[PW6B95-D3(BJ)//ωB97X-D3(BJ)] silylation channel of the gas-phase Ga(CH3)3 + Si2Cl6 reaction leading to Ga(SiCl3)(CH3)2 + SiCl3CH3 (remark: not checked against measurements): activation enthalpy at 298 K (from separated reactants, singlet path) = 95.9 kJ/mol
[PBE0-D3(BJ)//ωB97X-D3(BJ)] gas-phase proton-transfer reaction Nb(CH3O)5 + N2H4 → Nb(NH2NH)(CH3O)4 + CH3OH (remark: the same calculation in ωB97M-V missed its lab check on activation energies; the saddle lies below the separated products): activation enthalpy at 298 K (from separated reactants, singlet path) = 6.9 kJ/mol
[CCSD(T)//ωB97X-D3(BJ)] protolysis reaction In(CH3)3(g) + HN(CH3)2(g) → In(N(CH3)2)(CH3)2(g) + CH4(g) (remark: the same calculation in ωB97M-V missed its lab check on activation energies; its basis overbinds saddles with such heavy atoms, so the barrier is probably too low): activation enthalpy at 298 K (from separated reactants, singlet path) = 49.1 kJ/mol
[r²SCAN-D4//ωB97X-D3(BJ)] gas-phase oxygen transfer Rh(C2H4)2(acac) + N2O → RhO(C2H4)2(acac) + N2, acac: acetylacetonate (remark: the same calculation in ωB97M-V missed its lab check on activation energies; a far lower saddle may exist): activation enthalpy at 298 K (from separated reactants, triplet path) = 156.7 kJ/mol
[PBE0-D3(BJ)//ωB97X-D3(BJ)] gas-phase proton-transfer reaction Ti(CH3)Cl3 + HI → TiCl3I + CH4 (remark: the same calculation in ωB97M-V missed its lab check on activation energies): activation enthalpy at 298 K (from separated reactants, singlet path) = 46.6 kJ/mol
[ωB97M-V//ωB97X-D3(BJ)] gas-phase proton-transfer reaction MoCl4 + CH3SH → Mo(CH3S)Cl3 + HCl (remark: this method missed its lab check on activation energies): activation enthalpy at 298 K (from separated reactants, triplet path) = 25.9 kJ/mol